Calculated properties

Within PW91, the (110) face of lithium oxide [Fm-3m] (14.7 Å film) (remark: doubtful: it includes the strain energy of another functional's geometry) is found to have a surface energy of 0.92 J m⁻².

Within PBE+D3(BJ), the (010) surface of Ga3PAsSb [Cm] (6.2 Å film) (remark: doubtful: it includes the strain energy of another functional's geometry) is found to have a surface energy of 0.81 J m⁻².

Within PET-OMat-S (machine-learned potential), the (111) surface of Ti [Fm-3m] (9.5 Å film) is found to have a surface energy of 1.57 J m⁻². Experiment gives Ti (phase not stated) a mean surface energy of 1.69 J/m² (at the melting point).

The (110) face of Mo4Ti3 [C2/m] (8.5 Å film) was studied in optB88-vdW (remark: doubtful: it includes the strain energy of another functional's geometry), where its surface energy equals 2.72 J m⁻².

The (001) face of Cu2Sb-type manganese aluminum germanide (11.7 Å film) was studied in LDA (remark: doubtful: it includes the strain energy of another functional's geometry), where its surface energy equals 1.67 J m⁻².

The (110) face of metacinnabar (mercury sulfide) (10.4 Å film) was studied in PET-OMat-S (machine-learned potential), where its surface energy equals 0.17 J m⁻².

Within MACE-MPA-0 (machine-learned potential), the (100) surface of WMo4 [C2/m] (19.4 Å film) is found to have a surface energy of 3.15 J m⁻².

The (100) face of Al2As2In3Sb3 [Imm2] (8.9 Å film) was studied in PET-OMat-S (machine-learned potential), where its surface energy equals 0.43 J m⁻².

Within PBEsol+D3, the (10-10) face of wurtzite mercury telluride (12.0 Å film) is found to have a surface energy of 0.35 J m⁻².

The (100) face of PdScZn [Cmcm] (8.5 Å film) was studied in PET-MAD-S 1.6 (machine-learned potential), where its surface energy equals 1.60 J m⁻².

The (001) face of magnesium metagermanate [C2/m] (17.2 Å film) was studied in PET-OMAD-S (machine-learned potential), where its surface energy equals 1.39 J m⁻².

The (001) face of anti-rutile dititanium nitride (6.0 Å film) was studied in r²SCAN, where its surface energy equals 2.87 J m⁻².

Within Stillinger-Weber (force field), the (010) face of Hg2Te3Zn [Imm2] (13.8 Å film) is found to have a surface energy of 0.44 J m⁻².

Within PBEsol, the (11-20) surface of ZnSnTe3 [R3m] (4.2 Å film) is found to have a surface energy of 0.14 J m⁻².

Within MACE-MPA-0+D3(BJ) (machine-learned potential), the (001) face of α-cristobalite germanium dioxide [P41212] (18.0 Å film) is found to have a surface energy of 1.50 J m⁻².

The (111) surface of VIr3 [Pm-3m] (6.6 Å film) was studied in PET-MAD-S 1.6 (machine-learned potential), where its surface energy equals 2.87 J m⁻².

The (010) face of ordered Ge0.5Si0.5O2 [Pc] (15.3 Å film) was studied in PET-OMAD-S (machine-learned potential), where its surface energy equals 1.69 J m⁻².

The (010) face of MoTaW [Fmm2] (11.5 Å film) was studied in PBE, where its surface energy equals 2.81 J m⁻².

Within PBEsol, the (10-10) face of B4 magnesium sulfide (10.5 Å film) is found to have a surface energy of 0.59 J m⁻².

Within PET-OMat-S (machine-learned potential), the (0001) surface of Ir2Ni [P-3m1] (6.4 Å film) is found to have a surface energy of 1.99 J m⁻².

The (100) face of NiSnTe4Tl2 [I-42m] (4.2 Å film) was studied in PBEsol, where its surface energy equals 0.29 J m⁻².

Within RPBE, the (100) face of LaNiSi [I41md] (10.5 Å film) (remark: doubtful: it includes the strain energy of another functional's geometry) is found to have a surface energy of 1.16 J m⁻².

Within revPBE+D3(BJ), the (11-20) face of ordered CdS0.5Se0.5 [P3m1] (8.6 Å film) (remark: doubtful: it includes the strain energy of another functional's geometry) is found to have a surface energy of 0.51 J m⁻².

Within PBEsol, the (110) face of rocksalt sodium iodide (6.8 Å film) is found to have a surface energy of 0.24 J m⁻².